Simulation summary

compound	symmetry	case	functional	remark	result
MgHgS2	I-42d	neutral Hg vacancy, 40-atom cell	DD-r²SCANH	-	calculated gap between the highest occupied and lowest unoccupied levels 0.000 eV; net spin magnetic moment per cell 2 μB; maximum local spin moment 0.301 μB
Ga3NAs2	C2221	neutral Ga vacancy (next to 1 N), 24-atom cell	TM	-	calculated gap between the highest occupied and lowest unoccupied levels 0.000 eV
scheelite-type BaWO4	I41/a	Ru substituting for W, 25% Ru	PBEsol+SOC	-	calculated gap between the highest occupied and lowest unoccupied levels 0.571 eV
In2PAs	#25	neutral In antisite on the P site (site 2 of 3), calculated in a cell of 32 atoms	PBEsol	doubtful: the moment doesn't fit the electron count, so bands are partly filled on this k-mesh	calculated gap between the highest occupied and lowest unoccupied levels 0.000 eV
wurtzite indium arsenide	-	substitutional Ca impurity at the In site, substituted fraction x = 1/18	PBEsol	-	calculated gap between the highest occupied and lowest unoccupied levels 0.000 eV
LiCO2	#14	neutral vacant O site (site 1 of 2), calculated in a cell of 32 atoms	DD-PBE0	-	calculated gap between the highest occupied and lowest unoccupied levels 5.494 eV
Fr2VOF5	I4mm	N substituting for O, 1 in 4	HSE06	-	calculated gap between the highest occupied and lowest unoccupied levels 1.986 eV; net spin magnetic moment per cell 1 μB; maximum local spin moment 0.917 μB
Hg2Zn3Se5	Cm	-	LDA	-	calculated gap between the highest occupied and lowest unoccupied levels 0.000 eV
Ta2MgN4	#63	substitutional C impurity at the N site (next to 2 Mg and 2 Ta), substituted fraction x = 1/24	PBEsol	-	calculated gap between the highest occupied and lowest unoccupied levels 0.000 eV
Ga4Al2N5P	Cm	neutral Ga vacancy (site 3 of 4), 36-atom cell	HSE06	-	calculated gap between the highest occupied and lowest unoccupied levels 0.000 eV; maximum local spin moment 0.540 μB
Ag2SiS3	#9	substitutional Pt impurity at the Ag site (site 1 of 2), substituted fraction x = 1/12	HSE12	-	calculated gap between the highest occupied and lowest unoccupied levels 1.637 eV; net spin magnetic moment per cell 1 μB; maximum local spin moment 0.483 μB
GdVO4	I41/amd	Ir substituting for V, 1 in 6	HISS	-	calculated gap between the highest occupied and lowest unoccupied levels 2.771 eV; net spin magnetic moment per cell 42 μB; maximum local spin moment 6.942 μB